First-principles data

r²SCAN gives K2TlLaO4 in P2/m an effective electron mass in the b direction of 0.33 m₀, an a-axis electron effective mass of 0.35 m₀ and an effective electron mass along c* of 0.52 m₀.